Computed values

Si hopping along O-Si⁴⁺-O at a Si(110)/SiO2 interface, model A (around 12: Si-O-Si 131° and 129°) at -0.1% strain
functional: HSE06 (VASP, on a learned potential's structure)
energy of formation relative to the atom in the silicon crystal: 3.92 eV